selenium in place of silicon on the film side of the interface between amorphous Ti₀.₅₀(Si,Ge)0.50 and the underlying Si₀.₅Ge₀.₅ (site 1, surrounded by 4 Ti and 3 Si, sample 4) by r2SCAN (VASP, relaxed, force limit: 0.015) -> impurity segregation energy from the bulk -2.14 eV, change in n-type Schottky barrier height 0.0789 eV, volume increase due to the dopant 7.32 Å^3
P for Si in plane 4 (site 4, with 4 Si as neighbours) at a contact of amorphous Ti0.50Si0.50 on Si, sample 14 by r2SCAN (VASP, relaxed) -> impurity segregation energy from the bulk -0.236 eV, change in n-type Schottky barrier height -0.452 eV, volume increase due to the dopant 0.473 Å^3